Computed values

Crystal, Symmetry, System, Theory, Remark, Result
bare bixbyite-type In₂O₃(111), -, "reaction InCl3(NMe3)* + NMe3(g) → InCl3(NMe3)2* at a top In atom (originally bonded to 5 O), 1.78 nm² cell", r²SCAN+rVV10, not checked against measurements; a state may be metastable, ligand uptake energy (negative = exothermic) -0.17 eV
4H-carborundum, -, "Ti_Si–Cᵢ complex, 4H polytype, charge -2, Cs symmetry, local vibrational mode: the highest of 2, mainly a stretch of C-C", r2SCAN meta-GGA, -, harmonic vibrational frequency shift on substituting ¹³C for the defect's ¹²C -23.3 cm-1; ¹²C→¹³C isotope shift of the harmonic frequency for one C atom 1.46 Å from the defect's C -24.2 cm-1
bare (110) face of tungsten, -, "reaction [C3H8N]* + Hf(NMe2)4 → NMe2* + [C3H8N]Hf(NMe2)3* (Hf(NMe2)4 = tetrakis(dimethylamido)hafnium) at a full inhibitor layer of trimethylamine (bound by NMe3 → C3H8N* + ½ H2; 3.4 per nm²), 1.48 nm² cell, gas at 10 Pa", transition-state theory on rev-vdW-DF2//r²SCAN+rVV10, "not checked against measurements; a structure isn't fully relaxed; from a constrained structure, not a true saddle; the final products' energy is unknown; with estimated vibrations", "log10 of the net rate per site in s⁻¹ at 150 °C, ignoring competing reactions -30.8; log10 of the net rate per site in s⁻¹ at 250 °C, ignoring competing reactions -26.3; log10 of the net rate per site in s⁻¹ at 350 °C, ignoring competing reactions -23.1"
single Sn atom on freestanding graphene with a double vacancy, -, -, RPBE on r²SCAN+rVV10 geometries, "not checked against measurements; a trap on the path costs more to leave; the highest hop lies on one face, not in the crossing; leaving the opening costs more", energy barrier for passing through the monolayer from the landing site 0.44 eV
diffusion of the interstitial H along the Σ7 (321)[-111] symmetric tilt grain boundary in diamond-cubic Si, -, charge -1, GGA-PBEsol, not checked against measurements; no finite-size charge correction, "migration activation energy Ea,m parallel to [1̄11] 0.77 eV; migration activation energy Ea,m parallel to [14̄5] 0.77 eV; lowest-direction migration energy relative to bulk 0.42 eV"
Si-O bond breaking by HF₂⁻(aq) in SiO₂ modeled as a SiF₃-OSi(OH)F₂ cluster, -, "3 further explicit waters, etchant at 1 mol/L, associative path", ωB97M-V/C-PCM//B3LYP-D4, this method missed its lab check; the change with temperature is unreliable, per-bond log10 TST rate (rate in s⁻¹) for 1 M etchant at T = 80 °C 9.3
amorphous InGaZnO4 (cooled at 3 K/ps), -, "O atom (bonded to 1 In, 1 Ga and 1 Zn; 2.71 Å from the defect) at an O vacancy holding one H (charge +1; as H on metal; the missing O was bonded to 2 In, 1 Ga and 1 Zn; nearest metals Ga at 1.6 Å, Zn at 2.0 Å, In at 2.2 Å, In at 2.6 Å and Zn at 3.3 Å)", r2SCAN meta-GGA, such values missed their lab check; a learned potential made the glass, ¹⁷O NMR quadrupolar coupling parameter C_Q 5.14 MHz; electric-field-gradient (EFG) asymmetry η 0.82
single Ni atom on freestanding 1T-PtS₂ monolayer with one S vacancy in the top S layer, -, at the transition state for passing through, r²SCAN+rVV10, -, "vertical displacement from the sheet midplane, upward positive 0.02 Å; q_Bader(Ni) 0.64 e; site-projected moment of Ni (Hirshfeld scheme) 0.98 μB; total magnetic moment 2 μB; d_min(Ni–S) 2.15 Å; d_min(Ni–Pt) 2.42 Å"
iridium interstitial in amorphous Cu₅₀Ta₅₀, -, "relaxed from the largest voids, mean over sites", PBEsol on r²SCAN geometries, the same calculation in r2SCAN missed its lab check; a learned potential made the glass; other atoms move most in some hops; single hops understate the barrier to diffusion, "single-hop diffusion barrier, easiest hop 1.62 eV"
hexagonal gallium mononitride, -, "O_N–V_Ga complex, charge 0, spin 1, about Cs symmetry, nucleus: Ga with 4 N at 1.92 to 1.95 Å, 1.92 Å from the atom with the most spin, mean of 2 alike, the lower in isotropic coupling's size of 2 such", DD-PBE0 on HSE06 geometries, the ground state is unsure, e²qQ/h for ⁶⁹Ga 10.7 MHz; Voronoi spin population of the atom -0.004 electrons
alpha-aluminium oxide, -, "Cd_Al center, in its lowest form at each charge", HSEsol, the supercell may bias an open shell's anisotropy; not checked against measurements, "slope of the defect formation energy versus biaxial strain in the (001) plane (tensile positive) for charge state 0 -299 meV/%; strain derivative of the defect formation energy for uniaxial stress along [100] (tensile strain positive), charge state 0, minimum over defect orientations -124 meV/%; highest slope of formation energy vs. tensile strain among defect orientations, uniaxial stress along [100], charge 0 -81 meV/%"
the gas-phase ligand exchange TaCl5 + SiH3N(CH3)2 → Ta(N(CH3)2)Cl4 + SiH3Cl, -, -, transition-state theory with Eckart tunneling on PBE0-D3(BJ)//ωB97X-D3(BJ), not checked against measurements, log10(k∞/cm³ molecule⁻¹ s⁻¹) at 100 °C -18.5; log10(k∞/cm³ molecule⁻¹ s⁻¹) at 200 °C -18.0; log10(k∞/cm³ molecule⁻¹ s⁻¹) at 300 °C -17.6; log10(k∞/cm³ molecule⁻¹ s⁻¹) at 400 °C -17.3
a-SiO₂ (4.1 OH/nm²), -, "trimethoxy(propyl)silane adsorbed, 1.45 nm² cell, gas at 10 Pa", transition-state theory on ωB97M-V//r²SCAN+rVV10, not checked against measurements; one patch of a glass that a learned potential made; the slab has a lower form, "log10 θ_mol,eq (fractional, non-reactive) at 250 °C -3.2"
SrIrIn4, Pmma, "r2SCAN structure, axes b < c < a", r²SCAN + Boltzmann transport with a constant relaxation time, this method missed its lab check on Hall coefficients for a constant mean free path, "low-field ordinary Hall constant at 295 K for a field applied along the a direction (positive if hole-like) 9.97 ×10⁻¹⁰ m³/C; 295 K ordinary Hall coeff. (low field, B along b, − for electrons, + for holes) 11.1 ×10⁻¹⁰ m³/C; ordinary weak-field Hall coefficient at 295 K with the field along the c axis (negative for electron-like carriers) 6.54 ×10⁻¹⁰ m³/C; ordinary ⟨RH⟩ (295 K, B → 0, orientation average) 9.20 ×10⁻¹⁰ m³/C"
cubic diamond (carbon), -, "Alᵢ center, charge -1, no free-carrier scattering, 1e20 defects/cm³", HSE06 (partly with r²SCAN force constants) + T-matrix and Boltzmann transport, "the same calculation in r2SCAN missed its lab check on dopants that give free carriers; from a small supercell, whose images affect the defect strongly", mean inverse phonon lifetime at 4 THz from defect-induced force-constant changes alone 0.77 ns⁻¹; mean inverse phonon lifetime at 6 THz from defect-induced force-constant changes alone 4.5 ns⁻¹; mean inverse phonon lifetime at 8 THz from defect-induced force-constant changes alone 18 ns⁻¹; mean inverse phonon lifetime at 12 THz from defect-induced force-constant changes alone 140 ns⁻¹; mean inverse phonon lifetime at 16 THz from defect-induced force-constant changes alone 230 ns⁻¹; mean inverse phonon lifetime at 24 THz from defect-induced force-constant changes alone 230 ns⁻¹
magnesium monoxide (MgO), Fm3̄m, "C_O center, in its lowest form at each charge", r2SCAN meta-GGA, the supercell may bias an open shell's anisotropy; not checked against measurements, "lowest eigenvalue of the elastic dipole tensor in charge state -1, with the Fermi level at the VBM (positive for lattice expansion) 6.0 eV; middle eigenvalue of the elastic dipole tensor, charge state -1, EF at the valence band maximum (positive for lattice expansion) 12.0 eV; largest principal elastic dipole component, q = -1, Fermi level referenced to and set at the VBM (positive sign for lattice dilation) 12.0 eV"
free-standing (001) slab of tetragonal (P42/nmc) HfO₂ with 6 cation layers, -, "indexed on a 3.6 × 3.6 × 5.2 Å cell, at +1.5% biaxial strain, bare", r²SCAN+rVV10, not checked against measurements; it may have no barrier to the lower form; only metastable, ⟨M–O⟩ bond length of 2-coordinated surface O atoms 2.01 Å; average Bader charge of surface O_2c -1.27 e; ⟨M–O⟩ bond length of 3-coordinated surface O atoms 2.08 Å; average Bader charge of surface O_3c -1.31 e
zinc-blende aluminum monophosphide, -, "Sn_Al center, charge +1", PBEsol (partly with r²SCAN force constants) + T-matrix, not checked against measurements; the defect's scattering is probably a little low; a weak resonance can come from the cell's size, frequency of resonant phonon scattering 2.4 THz
tantalum(III) nitride (TaN), P6̄2m, "interstitial O (Oᵢ) diffusion, on the way O takes a site of N and pushes that atom out, in the slowest direction, within the (001) plane", PBEsol + harmonic transition-state theory on rescaled r²SCAN geometries and vibrations, not checked against measurements; a lower path may have been missed, log10 of the diffusion coefficient in m²/s at 100 °C -69.9; log10 of the diffusion coefficient in m²/s at 400 °C -41.2; log10 of the diffusion coefficient in m²/s at 800 °C -28.0; diffusion activation energy Q (from the slope of the Arrhenius plot at 400 °C) 4.77 eV; log₁₀[D₀/(m² s⁻¹)] at 400 °C -5.6
wurtzite zinc monoxide, -, "V_Zn–Hᵢ complex, charge +1, spin 1, about Cs symmetry, nucleus: O with 4 Zn at 1.95 to 1.99 Å, 3.04 Å from the atom with the most spin, mean of 2 alike", HSE06 hybrid DFT, -, ¹⁷O HFC principal value Aii (lowest in magnitude) 1.20 MHz; ¹⁷O A-tensor eigenvalue of intermediate magnitude 1.22 MHz; oxygen-17 hyperfine interaction tensor eigenvalue farthest from zero -7.81 MHz; core-polarization contribution to the ¹⁷O isotropic hyperfine coupling constant 2.50 MHz
a-Si₃N₄ slab terminated by NH₂ (4.3 nm⁻²) and NH (4.3 nm⁻²), -, "reaction Mo(NMe2)4 → MoC8H24N4* (in which the surface's N-Si bond parts; Mo(NMe2)4 = tetrakis(dimethylamido)molybdenum), 1.16 nm² cell", r²SCAN+rVV10, a structure isn't fully relaxed; its edge-sharing tetrahedra may be unusually reactive; one patch of a glass that a learned potential made; other bonds change too; the slab has a lower form, d(N–Si) of the new bond in the product 1.81 Å
gas-phase dissociation C7F8 → C7F7 (SMILES F[C](F)c1c(F)c(F)c(F)c(F)c1F) + F, -, parent molecule: octafluorotoluene, ωB97M-V//ωB97X-D3(BJ), not checked against measurements, 0 K bond dissociation energy 5.04 eV
neutral complex [Ta(C₃H₂O₄)(C₃H₃O₄)(OH)₂(H₂O)] in water, -, "distorted octahedral, singlet, ligand bound by 3 carboxyl O, protonated at carboxyl O; ligand, in any protonation state: malonate", ωB97M-V/SMD//B3LYP-D4 with no outer waters, -, Ta charge in Knizia's intrinsic atomic orbital scheme 2.01 e; q_IAO(C₃H₂O₄ ligand) -1.07 e; q_IAO(C₃H₃O₄ ligand) -0.53 e; mean IAO partial charge on the OH ligands -0.29 e; IAO charge on the water ligand 0.16 e; q_IAO(most positive H) 0.444 e
gas-phase dissociation Hf(vinyl)Cl3⁺ → Hf(vinyl)Cl2⁺ + Cl, -, -, ωB97M-V//ωB97X-D3(BJ), not checked against measurements, dissociation energy at 0 K 2.72 eV
"Ir/Cu(2 ML)/Ir(111) with the overlayer pseudomorphic, single adatom", -, -, r²SCAN+rVV10, "the adatom is metastable, as it's lower once it enters or rearranges the surface; it's partly embedded in the top layer; the program warned about an electronic state; the added element's arrangement is assumed", "nearest Cu neighbor distance at the minimum-energy binding site 2.32 Å; adatom height at the lowest-energy site, relative to the outermost atom of the clean surface 0.72 Å; Bader charge at the preferred adsorption site -0.55 e; unsigned Hirshfeld spin moment of the adatom in its ground-state adsorption site 0.00 μB"
gas-phase dissociative ionization e⁻ + Si(CH2Ph)Cl3 → Si(CH2Ph)Cl2 + Cl⁺ + 2 e⁻, -, -, PBE0-D3(BJ)//ωB97X-D3(BJ), not checked against measurements, thermochemical threshold Eth(0 K) 17.64 eV
amorphous In-Ga-Zn oxide (In:Ga:Zn = 1:2:1), -, "Ga atom (bonded to 5 O; 3.82 Å from the defect) at an O vacancy holding two H (charge 0; as two H on metals; the missing O was bonded to 1 In, 2 Ga and 1 Zn; nearest metals Ga at 1.8 Å, Ga at 2.1 Å, In at 2.1 Å, Zn at 2.6 Å and Zn at 3.6 Å)", r2SCAN meta-GGA, such values missed their lab check; a learned potential made the glass, ⁷¹Ga quadrupole coupling constant (C_Q) 26.3 MHz; electric-field-gradient (EFG) asymmetry η 0.08
platinum monosilicide (PtSi), Pnma, "freestanding [001]-oriented nanowire, 0.76 nm in diameter,, 18 atoms per repeat, as Pt9Si9, 300 K, current along the wire, by projection on atomic spheres", r2SCAN meta-GGA, "partly reconstructed from the ideal cut; gapped, so only thermal carriers conduct and the value is very unsure", proportion of the total ballistic conductance G_bal on atoms with reduced coordination 91.0 %
amorphous In-Ga-Zn oxide (In:Ga:Zn = 5:1:3), -, "Zn atom (bonded to 4 O; 2.64 Å from the defect) at interstitial H (charge -1; as a hydroxyl; nearest metals Zn at 2.4 Å, In at 2.6 Å, Zn at 2.6 Å, In at 2.7 Å and Zn at 2.9 Å)", r2SCAN meta-GGA, "not checked against measurements; a learned potential made the glass; it may ionize in a larger cell; metals trap two of the electrons, and in HSE06 such forms are almost never as stable as charge +1; includes a lasting rearrangement of the glass; without the cell's charged background, about 0.2 eV higher per unit of positive charge; with the core hole its sign may differ", "Zn 1s XPS binding energy shift (initial-state approximation) referenced to the mean of all Zn sites in the defect-free film -0.29 eV; Zn 1s binding energy shift without final-state effects, relative to the same atom in the absence of the defect 0.02 eV"
decomposition of surface-bound NH₃ to surface-bound NH₂ and hydrogen adatom on Cu(111), -, -, rev-vdW-DF2, this method missed its lab check, activation energy from the adsorbed reactant 1.65 eV; TS energy vs. gas-phase reactant 0.97 eV
gas-phase ionizing electron–SiCl₃(OAc) collision yielding SiCl₃ + OAc⁺ + 2e (fragment ion rearranged), -, -, r²SCAN-D4//ωB97X-D3(BJ), not checked against measurements, thermochemical threshold Eth(0 K) 12.49 eV
bare TiN(100), -, "MoO2Br2 adsorbed on a full inhibitor layer of acetylacetone (enol) (bound by Hacac → C5H7O2* + ½ H2; 3.4 per nm²), less one molecule per cell,, 1.78 nm² cell, gas at 10 Pa", transition-state theory on rev-vdW-DF2//r²SCAN+rVV10, "not checked against measurements; the adsorbed precursor is ionized, so this holds only at about one per cell; with estimated vibrations", "log10 θ_mol,eq (fractional, non-reactive) at 400 °C -7.5"